Relaxed structures from a DFT study of these cases:
- an O vacancy with 2 N in place of 2 O beside it near the interface of Al2SiO5 on GaN(0001)
- an O vacancy near the interface of Al2SiO5 on GaN(0001)

They can include metastable forms and reference structures, such as a clean host or a free molecule. Learned potentials proposed many of the starting structures, and made any amorphous part.

A periodic cell (Al30Ga75H4N77O73Si15), relaxed in r2SCAN:
274
Lattice="11.4785 0 0 -0.4415 11.47 0 0.5053 -0.5656 23.5528" pbc="T T T"
N 0.456 1.691 0.042
N 2.695 3.99 0.045
N 10.282 7.874 0.047
N 1.012 10.164 0.02
N 3.584 0.954 0.055
N 8.054 5.588 0.1
N 7.252 8.703 0.084
N 9.385 10.905 0.105
Ga 8.424 0.731 0.542
Ga 7.543 3.748 0.533
Ga 3.667 7.577 0.496
Ga 5.386 1.512 0.555
Ga 10.638 3.018 0.598
Ga 4.508 4.546 0.561
Ga 1.398 5.308 0.569
Ga 9.872 6.027 0.579
Ga 6.714 6.901 0.619
Ga 0.593 8.351 0.61
Ga 5.849 9.921 0.584
Ga 2.829 10.578 0.583
Ga 2.235 2.222 0.667
Ga 8.961 9.111 0.743
Ga -0.321 11.402 0.704
N 8.467 0.683 2.536
N 5.384 1.453 2.541
N 7.584 3.737 2.526
N 1.419 5.29 2.55
N 3.618 7.56 2.518
N 2.283 2.198 2.607
N 10.671 2.976 2.575
N 4.504 4.503 2.552
N 9.822 6.036 2.563
N 6.725 6.819 2.591
N 0.565 8.325 2.566
N 5.84 9.881 2.573
N 2.756 10.615 2.562
N -0.344 11.377 2.634
N 8.955 9.097 2.667
Ga 6.705 0.182 3.2
Ga 3.627 0.924 3.201
Ga 0.517 1.704 3.231
Ga 8.9 2.468 3.182
Ga 5.823 3.235 3.181
Ga 2.744 4 3.179
Ga 11.138 4.759 3.189
Ga 8.042 5.521 3.172
Ga 4.946 6.289 3.161
Ga 1.886 7.051 3.206
Ga 10.281 7.804 3.224
Ga 7.156 8.596 3.216
Ga 4.077 9.332 3.178
Ga 1.002 10.104 3.221
Ga 9.354 10.895 3.236
N 4.948 6.258 5.141
N 6.71 0.151 5.177
N 3.618 0.904 5.172
N 0.53 1.673 5.196
N 8.914 2.44 5.164
N 5.829 3.207 5.163
N 2.743 3.964 5.159
N 11.142 4.729 5.157
N 8.043 5.489 5.16
N 1.87 7.027 5.175
N 10.266 7.793 5.188
N 7.155 8.56 5.185
N 4.067 9.314 5.158
N 0.98 10.088 5.184
N 9.358 10.861 5.192
Ga 11.568 -0.118 5.821
Ga 8.476 0.656 5.805
Ga 5.377 1.423 5.79
Ga 2.302 2.185 5.812
Ga 10.684 2.952 5.788
Ga 7.591 3.708 5.793
Ga 4.504 4.485 5.788
Ga 1.428 5.237 5.793
Ga 9.816 5.999 5.775
Ga 6.705 6.763 5.778
Ga 3.644 7.527 5.8
Ga 0.556 8.304 5.82
Ga 8.923 9.064 5.801
Ga 5.822 9.825 5.806
Ga 2.75 10.582 5.81
N 9.824 5.972 7.738
N 11.549 -0.143 7.794
N 8.482 0.626 7.777
N 5.362 1.399 7.758
N 2.296 2.157 7.796
N 10.688 2.931 7.76
N 7.591 3.673 7.802
N 4.504 4.455 7.768
N 1.43 5.209 7.758
N 6.701 6.726 7.751
N 3.657 7.487 7.76
N 0.564 8.293 7.786
N 8.92 9.034 7.771
N 5.818 9.797 7.778
N 2.744 10.552 7.78
Ga 8.056 5.494 8.333
Ga 6.695 0.127 8.358
Ga 3.611 0.853 8.421
Ga 0.516 1.643 8.396
Ga 8.951 2.394 8.375
Ga 5.789 3.168 8.383
Ga 2.752 3.95 8.425
Ga 11.152 4.708 8.389
Ga 1.897 6.991 8.389
Ga 10.266 7.759 8.362
Ga 7.149 8.503 8.386
Ga 4.048 9.255 8.437
Ga 0.98 10.089 8.445
Ga 9.341 10.804 8.439
Ga 4.952 6.216 8.464
N 6.672 0.126 10.291
N 8.083 5.451 10.322
N 1.908 6.971 10.317
N 10.278 7.72 10.302
N 7.135 8.443 10.342
N 3.587 0.824 10.392
N 0.479 1.631 10.359
N 8.954 2.391 10.412
N 5.812 3.138 10.409
N 2.767 3.934 10.41
N 11.168 4.689 10.359
N 4.969 6.152 10.449
N 4.039 9.199 10.399
N 0.955 10.117 10.432
N 9.284 10.784 10.44
Ga 7.595 3.668 10.638
Ga 2.259 2.135 10.899
Ga 9.848 5.964 10.934
Ga 0.567 8.259 10.867
Ga 5.816 9.764 10.861
Ga 11.485 -0.133 11.04
Ga 8.383 0.613 10.999
Ga 5.339 1.322 10.992
Ga 10.72 2.939 11.035
Ga 1.454 5.239 10.994
Ga 6.73 6.667 11.025
Ga 8.904 8.932 11.021
Ga 2.769 10.486 11.139
Ga 4.507 4.404 11.165
Ga 3.618 7.426 11.184
H 8.99 8.529 12.495
O 0.978 8.254 12.601
O 6.041 10.151 12.593
O 2.118 2.124 12.751
O 9.827 5.589 12.822
O 6.963 6.198 12.849
O 11.088 0.314 12.899
O 8.186 0.922 12.889
O 5.189 1.351 12.866
O 11.046 3.096 12.936
O 1.286 5.334 12.883
O 3.681 6.895 12.938
O 3.233 10.278 12.908
O 4.44 3.841 13.02
Al 0.566 1.727 13.623
Al 11.251 4.758 13.553
Al 3.66 2.061 13.682
Al 9.517 0.116 13.818
Al 6.678 1.31 13.844
Al 8.409 5.69 13.875
Al 2.493 6.174 13.996
O 8.195 9.984 14.028
Si 0.66 8.536 14.119
Si 6.518 9.933 14.062
Al 6.261 6.954 14.409
O 10.586 8.389 14.417
Si 2.773 10.628 14.404
Si 5.234 3.975 14.49
O 3.023 0.723 14.592
N 6.639 2.95 14.626
O 1.334 9.9 14.629
O 5.916 8.616 14.723
O 8.072 7.144 14.82
O 6.549 -0.174 14.947
O 1.385 7.302 14.947
O 5.588 5.461 14.962
Al 8.996 8.628 14.953
N 8.671 4.451 15.247
O 9.721 0.823 15.311
O 0.698 1.857 15.298
O 4.199 2.879 15.264
O 2.887 5.102 15.265
O 11.223 5.29 15.282
O 3.706 10.325 15.783
Si 7.535 3.405 16.018
Si 9.928 4.867 16.242
Al 0.333 6.786 16.387
O 8.967 9.47 16.404
Al 1.491 1.345 16.72
Al 5.336 11.046 16.654
Al 9.789 1.421 16.883
Al 2.708 4.731 16.931
O 8.175 2.156 16.993
Al 4.37 2.271 16.979
O 0.993 10.938 16.995
O 10.321 3.549 17.094
O 9.889 6.264 17.1
O 11.427 8.334 17.076
O 5.849 1.321 17.231
O 6.714 4.136 17.189
O 3.141 1.089 17.329
O 1.691 3.276 17.316
Al 2.798 10.695 17.372
O 1.577 6.097 17.482
O 6.654 10.111 17.558
O 4.15 3.876 17.772
O 4.056 6.897 17.797
O 6.839 6.961 17.772
Si 0.512 9.595 17.835
Si 8.279 9.832 17.765
O 11.365 1.452 18.012
O 9.35 -0.077 18.132
Al 11.688 3.256 18.135
O 2.095 9.118 18.161
O 4.332 10.664 18.158
Al 8.541 6.863 18.312
Al 2.482 7.355 18.454
Al 7.224 1.704 18.602
Al 5.705 4.241 18.597
Si 5.459 7.082 18.594
O 8.577 8.608 18.779
O 11.155 10.168 19.066
Al 10.74 0.168 19.235
Al 5.6 10.195 19.225
O 8.776 5.377 19.319
O 8.895 2.557 19.539
O 5.227 8.454 19.466
O 7.087 0.172 19.615
O 6.244 2.845 19.569
O 11.205 4.077 19.563
O 5.548 5.714 19.572
Si 9.527 4.074 19.829
O 2.072 7.011 20.08
O 10.641 0.914 20.879
O 5.382 10.321 21.111
O 1.691 -0.356 21.259
O 1.38 2.592 21.266
O 4.551 2.564 21.331
O 2.317 4.777 21.272
O 9.358 7.585 21.285
O 2.998 9.139 21.339
O 8.005 10.161 21.32
Si 7.198 -0.251 21.43
Si 6.172 2.841 21.445
O 9.817 3.768 21.44
O 11.497 5.995 21.385
O 6.438 7.582 21.431
O 0.304 8.638 21.436
O 7.439 1.536 21.514
Al 9.26 2.033 21.467
Al 0.329 4.259 21.46
O 6.683 4.382 21.479
Al 5.785 5.92 21.515
Si 2.563 6.387 21.469
O 4.157 6.749 21.466
Al 4.717 8.587 21.473
Al 0.793 1.016 21.736
Al 3.01 3.23 21.747
Al 7.927 8.42 21.74
Si 10.837 7.371 21.823
Si 1.558 9.621 21.784
H 4.081 0.386 22.585
H 8.545 4.997 22.633
H 9.878 10.283 22.637
N 2.336 6.545 23.317
N 7.164 -0.318 23.371
N 9.409 1.916 23.416
N 6.273 2.702 23.419
N 11.667 4.183 23.462
N 5.508 5.746 23.517
N 4.651 8.784 23.484

A periodic cell (Al30Ga75H4N77O73Si15), relaxed in r2SCAN:
274
Lattice="11.4785 0 0 -0.4415 11.47 0 0.5053 -0.5656 23.5528" pbc="T T T"
N 3.576 0.943 0.03
N 7.226 8.614 0.04
N 0.988 10.159 0.031
N 0.455 1.684 0.059
N 2.677 3.986 0.083
N 8.057 5.569 0.073
N 10.274 7.865 0.062
N 9.373 10.886 0.074
Ga 8.449 0.741 0.49
Ga 5.377 1.502 0.496
Ga 7.559 3.746 0.544
Ga 3.626 7.553 0.529
Ga 10.669 3.024 0.644
Ga 4.49 4.536 0.581
Ga 1.408 5.322 0.636
Ga 9.859 6.024 0.617
Ga 6.678 6.838 0.625
Ga 5.842 9.849 0.56
Ga 2.807 10.576 0.595
Ga 2.232 2.212 0.692
Ga 0.581 8.351 0.654
Ga 8.924 9.097 0.724
Ga -0.341 11.397 0.719
N 8.465 0.7 2.473
N 5.394 1.454 2.474
N 7.592 3.749 2.508
N 4.505 4.509 2.547
N 3.613 7.572 2.526
N 5.843 9.891 2.525
N 2.287 2.204 2.615
N 10.681 2.991 2.589
N 1.422 5.307 2.584
N 9.818 6.05 2.569
N 6.715 6.818 2.578
N 0.558 8.345 2.586
N 8.941 9.11 2.638
N 2.754 10.629 2.554
N -0.351 11.39 2.635
Ga 6.713 0.197 3.174
Ga 3.644 0.936 3.199
Ga 8.903 2.477 3.178
Ga 5.829 3.238 3.164
Ga 2.748 4.009 3.201
Ga 11.136 4.777 3.219
Ga 8.038 5.533 3.183
Ga 4.94 6.297 3.176
Ga 1.881 7.074 3.232
Ga 10.269 7.826 3.233
Ga 7.15 8.601 3.208
Ga 4.077 9.35 3.177
Ga 1 10.126 3.238
Ga 9.344 10.909 3.227
Ga 0.521 1.714 3.253
N 6.723 0.189 5.136
N 8.921 2.467 5.132
N 5.837 3.235 5.12
N 8.047 5.525 5.137
N 4.948 6.29 5.132
N 4.075 9.355 5.141
N 3.639 0.939 5.157
N 0.537 1.702 5.198
N 2.749 3.995 5.158
N 11.142 4.761 5.162
N 1.871 7.066 5.176
N 10.269 7.831 5.178
N 7.157 8.596 5.159
N 0.991 10.127 5.184
N 9.362 10.898 5.173
Ga 11.573 -0.086 5.83
Ga 8.484 0.699 5.812
Ga 5.401 1.466 5.793
Ga 2.314 2.213 5.811
Ga 10.68 2.98 5.8
Ga 7.599 3.74 5.781
Ga 4.52 4.509 5.787
Ga 1.432 5.274 5.795
Ga 9.812 6.038 5.785
Ga 6.712 6.798 5.772
Ga 3.647 7.569 5.793
Ga 0.557 8.344 5.825
Ga 8.927 9.103 5.797
Ga 5.833 9.873 5.794
Ga 2.761 10.626 5.818
N 5.402 1.472 7.743
N 10.688 2.972 7.75
N 7.607 3.731 7.725
N 4.524 4.502 7.742
N 1.439 5.269 7.741
N 9.828 6.032 7.725
N 6.711 6.788 7.717
N 3.65 7.559 7.737
N 8.939 9.091 7.749
N 11.57 -0.1 7.794
N 8.502 0.691 7.764
N 2.313 2.201 7.778
N 0.575 8.353 7.777
N 5.833 9.869 7.75
N 2.759 10.621 7.783
Ga 6.724 0.197 8.363
Ga 3.661 0.931 8.412
Ga 0.527 1.697 8.386
Ga 8.92 2.488 8.435
Ga 5.859 3.254 8.431
Ga 2.765 4.003 8.385
Ga 11.15 4.755 8.358
Ga 8.047 5.515 8.356
Ga 4.955 6.28 8.402
Ga 1.897 7.051 8.383
Ga 10.279 7.813 8.364
Ga 7.163 8.566 8.353
Ga 4.072 9.321 8.418
Ga 9.352 10.864 8.431
Ga 1 10.134 8.457
N 6.723 0.212 10.3
N 0.524 1.681 10.349
N 11.164 4.741 10.311
N 8.065 5.536 10.261
N 1.909 7.038 10.318
N 10.328 7.796 10.303
N 7.152 8.555 10.289
N 3.671 0.923 10.385
N 8.939 2.482 10.386
N 5.852 3.261 10.377
N 2.75 4.002 10.354
N 4.945 6.26 10.362
N 4.07 9.285 10.375
N 9.326 10.833 10.421
N 1.002 10.157 10.471
Ga 9.811 6.02 10.85
Ga 2.305 2.203 10.865
Ga 1.43 5.283 10.935
Ga 6.728 6.762 10.9
Ga 0.6 8.31 10.927
Ga 5.853 9.86 10.851
Ga 11.516 -0.08 11.016
Ga 8.461 0.713 10.97
Ga 5.442 1.481 10.973
Ga 10.694 2.981 10.958
Ga 4.521 4.499 11.022
Ga 8.919 8.987 10.995
Ga 3.646 7.505 11.117
Ga 2.833 10.601 11.08
Ga 7.616 3.799 11.3
H 8.987 8.534 12.46
O 5.984 10.183 12.605
O 2.26 2.104 12.737
O 9.773 5.659 12.719
O 6.791 6.459 12.728
O 1.022 8.18 12.737
O 1.165 5.416 12.842
O 11.189 0.328 12.893
O 8.389 0.93 12.877
O 5.478 1.715 12.898
O 11.104 3.11 12.865
O 4.196 4.16 12.901
O 3.56 7.047 12.905
O 3.326 10.549 12.853
Al 11.118 4.783 13.442
Al 8.121 5.358 13.41
Al 0.654 1.772 13.503
Al 3.871 2.269 13.579
Al 7.026 1.59 13.815
Al 2.118 6.618 13.759
Al 9.659 0.077 13.862
O 8.212 10.03 13.962
Si 6.563 10.057 14.043
Si 0.597 8.794 14.17
Si 4.279 4.808 14.419
Al 6.412 7.073 14.381
O 10.539 9.021 14.379
Si 2.939 10.829 14.367
O 1.491 10.081 14.534
O 8.206 6.972 14.633
O 3.462 0.938 14.675
Al 8.922 8.582 14.799
O 6.08 8.726 14.797
O 6.638 -0.03 14.916
N 8.351 4.153 14.865
O 5.512 5.676 14.895
N 7.549 2.893 15.038
O 1.043 7.429 15.031
O 4.136 3.279 15.095
O 2.905 5.471 15.074
O 0.787 1.701 15.177
O 10.965 5.164 15.196
O 9.718 0.67 15.445
O 3.758 10.364 15.788
Si 9.554 4.631 15.976
Al 11.475 6.688 16.419
O 8.723 9.206 16.365
Al 5.78 -0.291 16.556
Al 1.216 1.004 16.639
O 5.564 1.617 16.614
Al 3.877 2.366 16.643
Si 6.909 2.646 16.583
O 10.022 3.301 16.86
Al 2.712 4.987 16.933
O 9.611 6.034 16.926
O 0.891 10.721 16.896
Al 9.562 1.337 16.976
O 1.642 3.53 16.998
O 2.876 1.061 17.289
O 11.207 8.206 17.283
Al 2.783 10.687 17.346
O 6.711 4.01 17.358
O 1.406 6.16 17.38
O 7.863 1.653 17.541
O 6.67 6.8 17.643
O 6.611 10.202 17.603
O 4.03 3.855 17.669
O 3.851 6.593 17.657
Al 11.61 3.298 17.75
Si 8.214 9.709 17.753
O 11.346 1.426 17.913
Si 0.466 9.472 17.874
O 2.1 9.066 18.08
O 4.345 10.925 18.14
O 9.435 -0.29 18.183
Al 8.368 6.73 18.185
Al 2.373 7.314 18.387
Si 5.29 6.919 18.452
Al 5.528 4.094 18.629
O 8.412 8.453 18.765
Al 5.527 10.094 19.14
O 11.298 10.174 19.148
Al 10.801 0.128 19.241
O 11.227 4.196 19.175
O 5.007 8.36 19.153
O 8.747 5.374 19.313
Al 7.525 1.738 19.391
O 9.109 2.614 19.534
O 5.354 5.626 19.518
O 6.13 2.765 19.615
Si 9.69 4.167 19.718
O 7.164 0.044 19.901
O 2.053 6.993 20.009
O 10.665 0.91 20.877
O 5.363 10.04 21.025
O 1.713 -0.342 21.288
O 7.605 1.937 21.345
O 1.375 2.599 21.308
O 10.089 3.87 21.331
O 2.322 4.747 21.285
O 9.386 7.309 21.297
O 6.338 7.515 21.324
O 2.917 9.089 21.337
O 8.05 9.849 21.341
O 4.564 2.585 21.42
O 0.218 8.678 21.449
Al 9.401 2.167 21.509
Si 6.191 2.913 21.527
O 6.629 4.462 21.455
Al 5.64 5.897 21.486
O 0.305 6.063 21.471
Si 2.39 6.381 21.463
O 4.028 6.724 21.473
Al 4.592 8.48 21.535
Si 6.768 10.804 21.455
Al 0.44 4.263 21.587
Al 7.92 8.135 21.698
Al 0.8 1.016 21.76
Al 3.019 3.221 21.794
Si 1.507 9.624 21.808
Si 10.868 7.343 21.862
H 4.031 0.383 22.562
H 8.538 5.02 22.606
H 9.884 10.238 22.608
N 7.17 -0.334 23.235
N 9.452 1.949 23.409
N 6.293 2.705 23.416
N 2.307 6.544 23.358
N 11.681 4.195 23.519
N 5.459 5.733 23.509
N 4.62 8.763 23.485

A periodic cell (Al30Ga75H4N77O73Si15, charge +1, net moment 1 μB), relaxed in r2SCAN:
274
Lattice="11.4785 0 0 -0.4415 11.47 0 0.5053 -0.5656 23.5528" pbc="T T T"
N 3.575 0.921 0.031
N 0.985 10.136 0.037
N 0.453 1.663 0.071
N 2.678 3.963 0.083
N 8.053 5.547 0.086
N 10.269 7.843 0.067
N 7.223 8.592 0.052
N 9.371 10.863 0.083
Ga 8.45 0.716 0.505
Ga 5.374 1.482 0.5
Ga 3.622 7.533 0.536
Ga 7.557 3.728 0.562
Ga 4.484 4.52 0.592
Ga 1.404 5.298 0.636
Ga 9.859 6.002 0.621
Ga 6.675 6.816 0.636
Ga 5.838 9.825 0.569
Ga 2.804 10.554 0.598
Ga 2.233 2.191 0.695
Ga 10.67 3.005 0.655
Ga 0.576 8.328 0.659
Ga 8.923 9.074 0.735
Ga -0.342 11.374 0.725
N 8.464 0.674 2.484
N 5.391 1.431 2.477
N 7.589 3.727 2.522
N 3.609 7.549 2.532
N 5.84 9.866 2.533
N 2.285 2.181 2.618
N 10.679 2.969 2.598
N 4.5 4.488 2.556
N 1.417 5.284 2.587
N 9.815 6.027 2.575
N 6.711 6.795 2.588
N 0.553 8.321 2.592
N 8.938 9.084 2.648
N 2.75 10.605 2.557
N -0.353 11.365 2.641
Ga 6.709 0.172 3.175
Ga 3.639 0.911 3.198
Ga 8.901 2.452 3.181
Ga 5.823 3.214 3.166
Ga 2.741 3.986 3.2
Ga 11.132 4.756 3.223
Ga 8.037 5.512 3.189
Ga 4.937 6.276 3.182
Ga 1.877 7.051 3.235
Ga 10.267 7.801 3.241
Ga 7.147 8.577 3.216
Ga 4.073 9.327 3.18
Ga 0.997 10.101 3.241
Ga 9.343 10.883 3.232
Ga 0.52 1.688 3.253
N 6.719 0.161 5.138
N 8.92 2.44 5.136
N 5.83 3.209 5.123
N 8.045 5.502 5.146
N 4.946 6.27 5.14
N 4.07 9.331 5.145
N 3.631 0.91 5.157
N 0.534 1.673 5.199
N 2.741 3.969 5.159
N 11.136 4.741 5.17
N 1.867 7.043 5.182
N 10.264 7.804 5.191
N 7.153 8.569 5.17
N 0.986 10.1 5.19
N 9.361 10.868 5.178
Ga 11.569 -0.113 5.831
Ga 8.481 0.668 5.803
Ga 5.392 1.436 5.782
Ga 2.309 2.186 5.806
Ga 10.681 2.955 5.79
Ga 7.594 3.714 5.769
Ga 4.511 4.487 5.776
Ga 1.428 5.252 5.793
Ga 9.807 6.013 5.794
Ga 6.71 6.772 5.78
Ga 3.642 7.547 5.795
Ga 0.553 8.319 5.83
Ga 8.922 9.077 5.802
Ga 5.827 9.845 5.793
Ga 2.755 10.598 5.819
N 5.388 1.439 7.732
N 10.694 2.946 7.742
N 7.601 3.7 7.718
N 4.511 4.482 7.731
N 1.436 5.248 7.744
N 9.818 6.005 7.748
N 6.713 6.757 7.738
N 3.647 7.537 7.743
N 11.564 -0.129 7.802
N 8.501 0.658 7.758
N 2.307 2.172 7.778
N 0.568 8.327 7.788
N 8.931 9.062 7.761
N 5.827 9.839 7.752
N 2.75 10.59 7.788
Ga 6.718 0.17 8.344
Ga 11.153 4.726 8.349
Ga 3.649 0.898 8.404
Ga 0.524 1.665 8.383
Ga 8.927 2.454 8.392
Ga 5.84 3.223 8.383
Ga 2.756 3.973 8.373
Ga 8.04 5.473 8.353
Ga 4.945 6.254 8.395
Ga 1.895 7.029 8.385
Ga 10.275 7.794 8.369
Ga 7.155 8.544 8.361
Ga 4.069 9.299 8.425
Ga 9.348 10.833 8.433
Ga 0.993 10.109 8.466
N 6.717 0.195 10.276
N 8.953 2.457 10.34
N 5.826 3.238 10.323
N 2.741 3.969 10.344
N 11.172 4.713 10.312
N 8.06 5.465 10.298
N 1.912 7.019 10.326
N 10.318 7.773 10.32
N 7.141 8.523 10.306
N 3.653 0.889 10.383
N 0.516 1.649 10.353
N 4.94 6.233 10.362
N 4.069 9.267 10.386
N 9.314 10.799 10.437
N 0.989 10.133 10.489
Ga 9.828 5.989 10.818
Ga 8.453 0.686 10.941
Ga 5.417 1.448 10.934
Ga 2.295 2.172 10.866
Ga 10.701 2.953 10.948
Ga 1.441 5.262 10.925
Ga 6.717 6.73 10.881
Ga 0.601 8.286 10.937
Ga 5.847 9.85 10.876
Ga 11.501 -0.104 11.039
Ga 4.502 4.472 11.001
Ga 8.904 8.958 11.018
Ga 7.598 3.724 11.14
Ga 3.651 7.491 11.119
Ga 2.822 10.57 11.101
H 8.922 8.455 12.477
O 5.985 10.287 12.6
O 2.253 2.083 12.74
O 9.803 5.618 12.704
O 6.826 6.364 12.714
O 8.371 1.084 12.833
O 5.493 1.811 12.844
O 1.198 5.418 12.843
O 1.05 8.163 12.75
O 11.137 0.341 12.906
O 11.095 3.102 12.878
O 4.177 4.176 12.881
O 3.606 7.049 12.92
O 3.304 10.507 12.876
Al 7.173 2.345 13.252
Al 11.173 4.77 13.439
Al 0.648 1.75 13.514
Al 8.242 5.591 13.497
Al 3.877 2.243 13.569
Al 9.559 0.193 13.85
Al 2.139 6.646 13.752
O 8.207 10.103 13.921
Si 6.531 10.115 14.056
Si 0.59 8.794 14.171
Al 6.337 7.057 14.322
Si 4.255 4.801 14.404
O 10.52 8.915 14.37
Si 2.918 10.812 14.389
O 1.427 10.119 14.527
O 8.178 7.001 14.646
O 3.484 0.923 14.674
O 6.085 8.695 14.683
Al 8.875 8.654 14.78
N 8.349 4.231 14.918
O 5.514 5.641 14.881
N 7.591 3.091 14.992
O 1.083 7.449 15.043
O 6.622 -0.18 15.087
O 4.152 3.269 15.069
O 2.9 5.471 15.077
O 0.799 1.71 15.188
O 10.936 5.189 15.18
O 9.665 0.83 15.414
O 3.688 10.323 15.82
Si 9.612 4.7 16.078
O 8.681 9.267 16.346
Al 11.515 6.764 16.424
Al 5.766 -0.36 16.589
O 5.584 1.623 16.605
Al 3.911 2.365 16.625
Si 6.924 2.6 16.589
Al 1.24 1.042 16.66
O 10.035 3.361 16.904
Al 2.715 5.001 16.948
O 0.892 10.758 16.936
Al 9.592 1.276 17.025
O 1.626 3.553 17.024
O 9.62 6.099 16.956
O 2.899 1.086 17.295
O 6.719 4.002 17.29
O 11.197 8.261 17.269
O 1.407 6.187 17.391
Al 2.77 10.699 17.372
O 7.898 1.653 17.519
O 4.045 3.864 17.634
O 3.851 6.592 17.662
O 6.677 6.808 17.683
O 6.603 10.157 17.692
Al 11.62 3.307 17.809
Si 8.207 9.702 17.771
O 11.341 1.435 17.928
Si 0.466 9.499 17.901
O 2.089 9.078 18.111
O 9.448 -0.288 18.183
Al 8.367 6.739 18.243
O 4.338 10.917 18.163
Al 2.387 7.329 18.412
Si 5.283 6.912 18.477
Al 5.544 4.092 18.599
O 8.468 8.452 18.766
O 11.239 4.185 19.244
O 4.971 8.343 19.186
Al 5.507 10.078 19.18
O 11.288 10.177 19.179
Al 10.796 0.126 19.281
O 8.745 5.341 19.306
Al 7.528 1.734 19.415
O 9.125 2.586 19.523
O 5.351 5.604 19.516
O 6.141 2.765 19.572
Si 9.683 4.141 19.747
O 7.17 0.047 19.933
O 2.05 6.977 20.021
O 10.659 0.901 20.907
O 5.363 10.026 21.044
O 1.71 -0.361 21.296
O 7.608 1.959 21.348
O 1.38 2.576 21.307
O 2.321 4.727 21.285
O 9.381 7.283 21.297
O 6.339 7.495 21.322
O 2.915 9.074 21.341
O 8.05 9.822 21.345
O 4.579 2.583 21.41
O 10.063 3.851 21.359
Al 9.398 2.148 21.547
O 6.637 4.456 21.456
Al 5.637 5.88 21.502
O 0.301 6.043 21.477
Si 2.387 6.359 21.474
O 4.026 6.702 21.479
Al 4.586 8.459 21.54
O 0.214 8.657 21.453
Si 6.773 10.782 21.473
Si 6.196 2.914 21.559
Al 0.437 4.242 21.577
Al 7.919 8.111 21.716
Al 0.806 0.999 21.777
Al 3.025 3.204 21.792
Si 1.503 9.603 21.815
Si 10.864 7.322 21.867
H 4.03 0.357 22.564
H 8.532 4.996 22.619
H 9.881 10.214 22.618
N 7.174 -0.351 23.244
N 9.446 1.926 23.433
N 6.291 2.691 23.428
N 2.305 6.522 23.364
N 11.679 4.171 23.517
N 5.457 5.714 23.517
N 4.618 8.741 23.49
